formula	symmetry	case	method	remark	result
FeCo3Ni8	P-31m	(10-10) surface, 7.4 Å film	DFT-LDA	-	mean density of states in a window of roughly ±0.2 eV centred on EF 1.346 states/eV per atom; spin polarization near the Fermi level -79.95 %; largest on-site spin moment 2.598 Bohr magnetons
MnV₃(110)	Fm3̄m	4.1 Å film	r2SCAN meta-GGA	-	mean density of states in a window of roughly ±0.2 eV centred on EF 1.209 states/eV per atom
Au₂YMg₂(100)	I4/mmm	6.1 Å film	r2SCAN+SOC	-	mean density of states in a window of roughly ±0.2 eV centred on EF 0.547 states/eV per atom
HfTaSSe3	Pm	-	r2SCAN meta-GGA	-	mean density of states in a window of roughly ±0.2 eV centred on EF 0.341 states/eV per atom
W₃GeSi₅(110)	I4mm	9.1 Å film	DFT (PBEsol)	-	mean density of states in a window of roughly ±0.2 eV centred on EF 0.487 states/eV per atom
ZrRu2Si2	I4/mmm	(100) surface, 4.1 Å film	vdW-DF2	-	mean density of states in a window of roughly ±0.2 eV centred on EF 1.122 states/eV per atom
Rh6Al2B	Fm-3m	(111) surface, 4.5 Å film	HSE06 hybrid DFT	-	mean density of states in a window of roughly ±0.2 eV centred on EF 0.820 states/eV per atom
Au₂Zr(110)	I4/mmm	5.0 Å film	DFT-LDA	-	mean density of states in a window of roughly ±0.2 eV centred on EF 0.649 states/eV per atom
CoTiGeSi(100)	Pmn2₁	3.8 Å film	WC	-	mean density of states in a window of roughly ±0.2 eV centred on EF 1.149 states/eV per atom
Bi₄TiHf₃	Pmmn	freestanding sheet, 2 layers	rVV10	doubtful	mean density of states in a window of roughly ±0.2 eV centred on EF 0.670 states/eV per atom
Sc5ZrP6	C2/m	(010) surface, 11.1 Å film	vdW-DF-cx	-	mean density of states in a window of roughly ±0.2 eV centred on EF 0.260 states/eV per atom
La3ZnAl3Si2	P-62m	-	DFT (PBEsol)	-	mean density of states in a window of roughly ±0.2 eV centred on EF 0.380 states/eV per atom; G_VRH 39.32 GPa; Young's modulus (Voigt–Reuss–Hill average) 100.6 GPa; elastic tensor component C11 104.9 GPa; elastic tensor component C12 57.39 GPa; elastic tensor component C13 58.26 GPa